YBiO2Br2 (P21/m) | r2SCAN | volume 21.6 Å³ per atom
Li3SbO3 (R-3) | HSE06 | theoretical smallest valence-to-conduction band separation at the same k-point 4.31 eV
configuration 933912 of the defect formed in silicon by removing 3 host atom(s) and introducing 1 gallium atom(s) | Our DFT code (PBEsol) | energy relative to the starting structure -0.52 eV
lithium zinc vanadate (P4122) | HSE06 | theoretical band gap 4.30 eV
EuSF (P4/nmm) | r2SCAN (remark: the magnetic order is undecided) | net magnetization 2.00 μB per atom
GeSi2O6 (C2) | r2SCAN | heat of formation -2.59 eV per atom
10% CdTe-alloyed ZnTe grown at T = 700 °C and anion share 0 with doping levels of 10^16.7 cm⁻³ (Na) and 10^17.4 cm⁻³ (O) | VASP (PBEsol) | log₁₀ of the valence-band hole concentration in cm⁻³ 17.00 | acceptor ionisation energy 0.0452 eV | log₁₀ of the concentration of compensating charges in cm⁻³ 14.05 | log10 dopant solubility [cm^-3] 18.05 | supersaturation expressed as a chemical potential difference 0.648 eV
Li2PtSi3 (P63/mmc) | BEEF-vdW | volume 14.6 Å³ per atom
ZnTe doped to 10^17.5 atoms/cm³ with arsenic and to 10^17 atoms/cm³ with chlorine (grown at 450 °C, anion share 0.3) | VASP (PBEsol with hybrid band edges) | log₁₀ of the valence-band hole concentration in cm⁻³ 17.24 | log₁₀ of the concentration of compensating charges in cm⁻³ 16.99 | supersaturation expressed as a chemical potential difference -0.107 eV
SrRh3B2 (P6/mmm) | PBE | ρ_calc 8.45 g/cm3 | energy relative to competing phases -3 meV per atom | atomization energy per atom 5.76 eV per atom | Fermi-level density of states 0.22 per eV per atom
CaLaH5 (P4/mmm), element: H, temperature: 600, vacancies: 2 | PET-MAD, by classical dynamics | log₁₀ D*(H) (value or upper bound, 600 K, 2% H vacancies, uMLIP MD) -5.60 cm²/s | log₁₀ H-ion conductivity (or upper bound) at 600 K with 2% H vacancies from MD with a universal interatomic potential -0.17 S/cm | activation energy for H diffusion with 2% H vacancies from MD with a universal potential 0.36 eV
Cs2CdS2 (Ibam) | HSE06 | theoretical band gap 3.40 eV
CaBiO2I (Cmcm) | r2SCAN | self-trapping energy of the hole polaron 0.23 eV | depth of the hole polaron level 0.93 eV
Mg2NbGa2B4 (P-3m1) | r2SCAN | theoretical band gap 0.00 eV
RaSeS(11-2) surface (P-1) | r2SCAN+rVV10 | surface energy σ 0.32 J/m2
NV defect (q = −1) in 3.55% C-13 diamond with one Ge in the cap position | r2SCAN hyperfine tensors | nuclear-spin quantum memories per color center 1.41
dirubidium peroxide (Immm) | r2SCAN | net magnetization 0.00 μB per atom
Ba3Cu2Au2 (Imm2) | PBE | ρ_calc 7.12 g/cm3 | energy relative to competing phases 38 meV per atom | atomization energy per atom 3.10 eV per atom | Fermi-level density of states 0.68 per eV per atom
CsY2Ga6 (P6/mmm) | PBE | heat of formation -0.45 eV per atom
LaIrZnSnGe (P4/nmm) | r2SCAN | ρ_calc 9.19 g/cm3 | energy relative to competing phases -2 meV per atom | atomization energy per atom 4.64 eV per atom | Fermi-level density of states 0.35 per eV per atom
Ba3NiRh (P-6m2) | r2SCAN+rVV10 | heat of formation -0.11 eV per atom
KPt2P2 (C2/m) | r2SCAN | net magnetization 0.00 μB per atom
Mg in Al8Ga28N36 | VASP (PBE+U) | defect level above the VBM 0.3681 eV | hole capture barrier 0.00141 eV | log10 of the hole-capture rate coefficient -4.72 cm³/s | T_peak (DLTS) 150 K
Cd2GeI6 (R-3m) | optB86b-vdW | heat of formation -0.49 eV per atom